Simulation summary

compound & system & method & remark & reactive adsorption energy from the gas (negative if exothermic) [eV] \\
\hline
Sn(NMe2)4 adsorbed on amorphous InGaZnO4 with 6.9 OH per nm² & coverage 0.86 per nm², reacted: SnC8H25N4 (with H from the surface, on Ga and O) & r2SCAN+rVV10 & not checked against measurements; one small patch, and a learned potential made the glass; the surface is metastable, as it has a lower form; other products may be lower & -2.62 \\